DFT results

Q: What does RPBE//rev-vdW-DF2 give for the reaction CH3CH2I* → CH2CH2I* + H* on Ru(0001) precovered with 11.8 F per nm² (1.02 nm² cell) (remark: the barrier may be far too high, as the path may not begin at the reactant's lowest pose; the clean surface's value is doubtful)?
A: The difference in gas-referenced transition-state energy between the covered and clean surfaces (covered − clean) is 2.72 eV.